Crystal, Space group, Case, Theory, Remark, Result
ScFe, Pm-3m, -, r²SCAN, doubtful, V/N 17.0 Å3/atom
VMoN2, Amm2, -, PBEsol, without LO-TO splitting, highest-frequency Γ mode without LO–TO splitting 683 cm-1
ScHfP2, I41/amd, -, LDA, doubtful: it includes the strain energy of another functional's geometry, enthalpy of formation -1.50 eV/atom
Zn2AsI, I-42d, -, PBEsol, doubtful, ε_∞ (isotropic average) 8.231; direction-averaged n(0) 2.869
Nb2GaAl3, R-3m, -, MACE-MPA-0 (machine-learned potential), -, V/N 16.0 Å3/atom
NbW2Mo9, Immm, -1.5% biaxial strain in the (010) plane, AM05, -, density of states within about 0.4 eV of the Fermi energy 0.573 states/eV per atom
InAlSe2, Cc, -, LDA, -, directionally averaged hole effective mass (harmonic mean) 0.517 m₀
Sr2AsI, R-3m, -, evGW0@r2SCAN, -, calculated band gap E_g 2.67 eV